First-principles data

| Crystal | Space group | System | Method | Remark | ΔEf [eV] | expt. |
|---|---|---|---|---|---|---|
| nickel (Ni) | - | neutral vacancy, 27-atom cell, μi = μi(pure element) | GGA-PBEsol | - | 1.74 | Ni (Fm-3m): vacancy formation energy 1.74 eV |
| CsRb2MgBr5 | Immm, no. 71 | neutral antisite Rb on the Cs sublattice, 36-atom cell, μi = μi(pure element) | rVV10 | doubtful: it includes the strain energy of another functional's geometry | 0.31 | - |
| Sc4S3 | Cmmm, no. 65 | neutral Sc vacancy (4-fold site), 28-atom cell, Sc-rich growth conditions | PET-OMAD-S (machine-learned potential) | - | 2.08 | - |
| Hf2TiPt9 | P4/mmm, no. 123 | neutral Pt vacancy (site 3 of 4), 24-atom cell, μi = μi(pure element) | PET-MAD-S 1.6 (machine-learned potential) | - | 2.27 | - |
| SrCoRuGe2 | I-4m2, no. 119 | neutral Ge vacancy, 25-atom cell, μi = μi(pure element) | r²SCAN | - | 3.14 | - |
| In4GaAs5 | Cm, no. 8 | neutral antisite In on the As sublattice (site 3 of 5), 30-atom cell, μi = μi(pure element) | PET-OMat-S (machine-learned potential) | - | 1.95 | - |
| YNiP | P6_3/mmc, no. 194 | neutral antisite Y on the Ni sublattice, 36-atom cell, μi = μi(pure element) | LDA | doubtful: it includes the strain energy of another functional's geometry | 2.50 | - |
| TaNb7N4 | P3m1, no. 156 | neutral antisite Nb on the Ta sublattice, 48-atom cell, μi = μi(pure element) | SevenNet-0 (machine-learned potential) | - | 0.07 | - |